Computed values

formula  symmetry  system  experimental value  theory  result
LiCuNiF5  C2/c  -  -  r²SCAN+U  ρ 3.63 g/cm3; decomposition energy (negative if stable) 61 meV atom⁻¹
rutile TiO2  -  -  density 4.26 g/cm³ (rutile, specific gravity)  r²SCAN+U  ρ 4.23 g/cm3
TaUK2O6  Fm-3m  -  -  r2SCAN meta-GGA  ρ 6.89 g/cm3; decomposition energy (negative if stable) 10 meV atom⁻¹; E_coh 6.27 eV per atom
Fe2UP2  I4/mmm  spin polarization neglected  -  r2SCAN meta-GGA  ρ 10.34 g/cm3; E_coh 4.96 eV per atom; D(E_F) 0.909 per eV per atom
Fe3Rb2Te4  P2  -  -  r²SCAN+rVV10  ρ 5.25 g/cm3; E_coh 3.47 eV per atom
filled skutterudite Fe4UP12  -  -  -  r2SCAN meta-GGA  ρ 5.95 g/cm3; decomposition energy (negative if stable) -38 meV atom⁻¹; E_coh 4.36 eV per atom
BeCo  Pm-3m  spin polarization neglected  BeCo (Pm-3m): density 6.307 g/cm³ (X-ray density)  DFT (PBE)  ρ 6.49 g/cm3; E_coh 4.67 eV per atom; D(E_F) 1.27 per eV per atom
YMg2Si2  P4/mmm  -  -  r2SCAN meta-GGA  ρ 3.19 g/cm3; decomposition energy (negative if stable) 63 meV atom⁻¹; E_coh 3.80 eV per atom; D(E_F) 0.31 per eV per atom
Pt3Si  I4/mcm  -  Pt3Si (phase not stated): density 17.549 g/cm³ (X-ray)  r2SCAN meta-GGA  ρ 17.29 g/cm3; E_coh 5.92 eV per atom; D(E_F) 0.195 per eV per atom
Ir2NiHf  Fm-3m  -  -  r2SCAN meta-GGA  ρ 17.02 g/cm3; decomposition energy (negative if stable) 272 meV atom⁻¹; E_coh 6.78 eV per atom; D(E_F) 0.59 per eV per atom
Na2NiOsO6  P21/c  -  -  r²SCAN+U  ρ 6.01 g/cm3; decomposition energy (negative if stable) 9 meV atom⁻¹
Fe2Cs2O3Se  P-6m2  -  -  r2SCAN meta-GGA  ρ 4.40 g/cm3; E_coh 4.30 eV per atom
MnVO3  Cmcm  -  -  r²SCAN+U  ρ 3.45 g/cm3
FeMn3Se5  I-4m2  -  -  r2SCAN meta-GGA  ρ 5.27 g/cm3; decomposition energy (negative if stable) 73 meV atom⁻¹; E_coh 3.68 eV per atom; D(E_F) 0.25 per eV per atom
NbNaO2  P-6m2  -  -  r2SCAN meta-GGA  ρ 5.61 g/cm3; decomposition energy (negative if stable) 14 meV atom⁻¹; E_coh 5.75 eV per atom
LuOCl  P4/nmm  -  -  r2SCAN meta-GGA  ρ 7.74 g/cm3; E_coh 6.10 eV per atom
B2O3  P-62m  -  B2O3 (amorphous): density 1812 kg/m³, or 1.812 g/cm³ (298 K); B2O3 (phase not stated): cohesive energy 3145.7 kJ/mol (298 K, standard enthalpy of atomisation)  DFT (PBE)  ρ 0.82 g/cm3; E_coh 6.75 eV per atom
LiMo3Se3  P-3  -  -  r2SCAN meta-GGA  ρ 5.95 g/cm3; decomposition energy (negative if stable) 36 meV atom⁻¹; E_coh 4.42 eV per atom
Cr3FeZn2O8  R-3m  -  -  r²SCAN+U  ρ 5.35 g/cm3; decomposition energy (negative if stable) 1 meV atom⁻¹
MoVLiO6  Ama2  -  -  DFT (PBE)  ρ 1.25 g/cm3; decomposition energy (negative if stable) 19 meV atom⁻¹; E_coh 5.73 eV per atom
Cs2PdC2  P-3m1  -  -  r²SCAN+rVV10  ρ 4.59 g/cm3; decomposition energy (negative if stable) -7 meV atom⁻¹; E_coh 4.33 eV per atom
Na2GeRuO6  C2/c  -  -  r2SCAN meta-GGA  ρ 4.42 g/cm3; decomposition energy (negative if stable) 60 meV atom⁻¹; E_coh 4.45 eV per atom
ZnMn3C  Pm-3m  -  -  r2SCAN meta-GGA  ρ 6.43 g/cm3; E_coh 3.87 eV per atom; D(E_F) 0.38 per eV per atom
MnLi2NaP2  I-42d  -  -  r2SCAN meta-GGA  ρ 2.34 g/cm3; decomposition energy (negative if stable) 118 meV atom⁻¹; E_coh 2.98 eV per atom; D(E_F) 0.21 per eV per atom